We ran r²SCAN+SOC on a neutral La vacancy (V_{La}) (site 3 of 3) in SrLa3Au4 (space group P4/mmm, no. 123) (periodic cell with 32 atoms) and found that its average DOS within approximately ±0.4 eV of the Fermi level is 0.734 states/eV per atom.
We ran MS-B86bl on Y3In4 (space group R-3, no. 148) and found that its average DOS within approximately ±0.4 eV of the Fermi level is 0.635 states/eV per atom.
When Y4Ni2Si3Ge (space group Cm, no. 8) is calculated with DFT (r2SCAN), the average DOS within approximately ±0.4 eV of the Fermi level is 0.499 states/eV per atom, the spin polarization near E_F is 21.60 % and the largest local spin magnetic moment μ_spin is 0.244 μ_B.
When Mn5Si (space group P-62m) is calculated with DFT (r2SCAN), the average DOS within approximately ±0.4 eV of the Fermi level is 0.957 states/eV per atom.
We ran SOGGA on neutral C at an interstitial site (C_{i}) in body-centered cubic elemental sodium (periodic cell with 32 atoms) (remark: doubtful) and found that its average DOS within approximately ±0.4 eV of the Fermi level is 0.531 states/eV per atom.
When Ni2AlO4 (space group I4_1/amd, no. 141) is calculated with WC, the average DOS within approximately ±0.4 eV of the Fermi level is 0.582 states/eV per atom, the spin polarization near E_F is 58.74 % and the largest local spin magnetic moment μ_spin is 1.195 μ_B.
When vanadium at the W position in WTi3C4 (space group I4/mmm, no. 139) (1 of 4 replaced) is calculated with DFT (r2SCAN), the average DOS within approximately ±0.4 eV of the Fermi level is 0.293 states/eV per atom.
We ran hybrid DFT (HSE06) on Co2AlSi2 (space group P-3m1, no. 164) and found that its average DOS within approximately ±0.4 eV of the Fermi level is 0.235 states/eV per atom.
When a neutral La vacancy (V_{La}) in LaAgGa6 (space group P4/mmm, no. 123) (periodic cell with 32 atoms) is calculated with DFT (r2SCAN), the average DOS within approximately ±0.4 eV of the Fermi level is 0.295 states/eV per atom.
We ran DFT (LDA) on a neutral Ti antisite on the Al site (Ti_{Al}) (next to 8 Al and 4 Nb) in Ti3Nb3Al10 (space group Cmmm, no. 65) (periodic cell with 32 atoms) and found that its average DOS within approximately ±0.4 eV of the Fermi level is 0.612 states/eV per atom.
When C at the B position (C_{B}) in Hf2Ru6B (space group Fm-3m, no. 225) (1 of 4 replaced) is calculated with DFT (PBEsol), the average DOS within approximately ±0.4 eV of the Fermi level is 1.095 states/eV per atom.
We ran optB88-vdW on Al at the Sn position (Al_{Sn}) in Pd2AuSnSb (space group P3m1, no. 156) (1 of 6 replaced) and found that its average DOS within approximately ±0.4 eV of the Fermi level is 0.389 states/eV per atom.
When Sn6AsP2Se6 (space group C2/m, no. 12) is calculated with DFT (LDA), the average DOS within approximately ±0.4 eV of the Fermi level is 0.281 states/eV per atom.
We ran DFT (r2SCAN) on Mg at the Ge position (Mg_{Ge}) (site 1 of 2) in Fe2P-type Pt2Ge (x_Mg = 16.7%) (remark: doubtful: this method may have relaxed the cell to another structure than the given one) and found that its average DOS within approximately ±0.4 eV of the Fermi level is 0.329 states/eV per atom.
When V2Se (space group P4/nmm) is calculated with MS-PBEl, the average DOS within approximately ±0.4 eV of the Fermi level is 0.760 states/eV per atom.
When MgLaSb2 (space group P4/nmm, no. 129) is calculated with DFT (r2SCAN), the average DOS within approximately ±0.4 eV of the Fermi level is 0.427 states/eV per atom.